tetragonal YSb2 (P4/nmm) by MACE-MPA-0 (machine-learned potential) → volume 28.1 Å³ per atom
monoclinic Sc2In2P3F3 (C2), uniaxially strained by -1.5% along [010] by GW (G0W0 from PBE) → calculated smallest direct gap 1.344 eV
rhombohedral ordered Hg0.4Mg0.6S0.2Se0.8 (R3m), uniaxially strained by +1.6% along [0001] by PBEsol → volume 26.7 Å³ per atom
rhombohedral CuCo4NiGa2 (R-3m) by PBEsol → formation energy -0.10 eV per atom
rhombohedral LuCuO2 (R-3m) by MACE-MPA-0 (machine-learned potential) (remark: without LO-TO splitting) → highest zone-center phonon 624 cm⁻¹
cubic SnSTe (F-43m), at the lattice parameters of ReSTe by TM → density of states within about 0.4 eV of the Fermi level 0.301 states/eV per atom
CSi3 (Pmmn) by SCAN+rVV10 → density of states within about 0.2 eV of the Fermi level 0.048 states/eV per atom
hexagonal W3Pt2 (P63/mmc) by vdW-DF-C09 → density of states within about 0.2 eV of the Fermi level 1.175 states/eV per atom
tetragonal Ni8N (P42/mnm) by PBEsol (remark: without LO-TO splitting) → highest zone-center phonon 673 cm⁻¹
trigonal KV2Br6 (P-31m), AFM, alternating (11-20) planes by PBEsol → magnetic moment 0.00 μB per atom
trigonal Cd5MgSSe5 (P3m1) by PBEsol → volume 27.3 Å³ per atom
TiSe2 (P63mc), -3% biaxial strain in the (0001) plane by r2SCAN+rVV10 → density of states within about 0.2 eV of the Fermi level 0.284 states/eV per atom